Within DFT-r2SCAN, Ga2 In3 N5 [I$\bar{4}$m2] is found to have a volume of 13.8 Å³/atom.
Ge1 O8 Pb3 [R$\bar{3}$] was studied in PET-OMat-S (machine-learned potential), where its bulk modulus equals 140 GPa.
Within DFT (LDA), K1 Na2 P1 [Pmmn] is found to have a lowest optical phonon at the zone centre (negative if imaginary) of 57.30 cm⁻¹.
Within rSCAN, Rb2HgGeSe4 [I-42m] (-1% biaxial strain in the (100) plane) is found to have a theoretical smallest direct gap of 2.087 eV.
Within DFT (LDA), HfTiSe4 [P2/m] (+1% biaxial strain in the (100) plane) is found to have a density of states within about 0.2 eV of the Fermi level of 0.259 states/eV per atom, an energy relative to the unstrained cell of 1.702 meV/atom and a mean in-plane stress, positive in tension of 1.364 GPa.
Within DFT-PBEsol, Ag4 Ca1 Pd2 [I4/mmm] is found to have a formation energy of -0.22 eV/atom.
Al1 Ga2 N1 Sb2 [Imm2] was studied in DFT-r2SCAN, where its density of states within about 0.2 eV of the Fermi level equals 0.108 states/eV per atom.
Au1 Cl3 Rb4 [Cmmm] was studied in DFT-r2SCAN, where its theoretical smallest direct gap equals 3.748 eV.
Within DFT-PBEsol, Ga1 Hf1 Sc1 Zn1 [P4mm] (remark: doubtful) is found to have a Drude plasma energy (in the basal plane) of 2.277 eV.
Within DFT-HSE06, F6 Fe1 Rh1 [R$\bar{3}$] is found to have a volume of 12.8 Å³/atom.
TaAs [P-6m2] was studied in DFT-HSE06, where its density of states within about 0.2 eV of the Fermi level equals 0.110 states/eV per atom.
K1 La1 O6 Ti2 [P4/mmm] was studied in DFT-r2SCAN, where its volume equals 12.0 Å³/atom.